Calculated properties

Compound  Space group  Functional  Remark  Result
Cd2STe  P3m1  MACE-MPA-0 (machine-learned potential)  without LO-TO splitting  highest zone-center phonon frequency 227 cm-1
ordered AlAs<sub>0.2</sub>Sb<sub>0.8</sub>  Imm2  SevenNet-0+D3(BJ) (machine-learned potential)  -  volume 27.7 Å³/atom